Calculated properties

| crystal | space group | system | functional | result |
|---|---|---|---|---|
| CuTiZr | P4/nmm | - | r2SCAN | DOS within ~0.2 eV of EF 0.596 states/eV per atom |
| Pt₂VSe₃Te₃ | P3m1 | - | v2-sregTM | DOS within ~0.2 eV of EF 0.429 states/eV per atom; spin polarisation near the Fermi level 60.72 %; maximum site-projected spin moment 1.762 μ_B |
| IrTiY₂Si₂ | P4̄m2 | with the lattice vectors of Y₂TiCoSi₂ | PBEsol | DOS within ~0.2 eV of EF 1.053 states/eV per atom |
| YFeB | P4/nmm | +2% biaxial strain in the (001) plane | PBEsol | DOS within ~0.2 eV of EF 1.086 states/eV per atom; total energy per atom referenced to zero strain 5.126 meV/atom |
| V₅Te₂ | I4/mmm | with the lattice vectors of V₅Se₂ | rVV10 | DOS within ~0.2 eV of EF 0.949 states/eV per atom |
| rutile-type tungsten dioxide | - | (100) plane strained biaxially by -0.5% | PBEsol | DOS within ~0.2 eV of EF 0.283 states/eV per atom; total energy per atom referenced to zero strain 0.710 meV/atom; mean biaxial stress (tension positive) -1.910 GPa |
| Rh₃Zr₂Y₂ | R3̄m | - | PBEsol | DOS within ~0.2 eV of EF 0.689 states/eV per atom |
| Ag₅Pd₄ | C2/m | (001) plane strained biaxially by -0.75% | LDA | DOS within ~0.2 eV of EF 0.344 states/eV per atom |
| Zr₂YGe₄ | Immm | - | LDA | DOS within ~0.2 eV of EF 0.430 states/eV per atom |
| La2Pd4Pt2In | C2/m | - | WC | DOS within ~0.2 eV of EF 0.411 states/eV per atom |
| CuTi | Pm-3m | on the lattice of CuZr | LDA | DOS within ~0.2 eV of EF 1.207 states/eV per atom; average vF 2.303 10⁵ m/s; spin polarisation near the Fermi level -3.31 %; maximum site-projected spin moment 0.610 μ_B |
| Cu₄PdSr | P6̄m2 | - | PBEsol | DOS within ~0.2 eV of EF 0.288 states/eV per atom |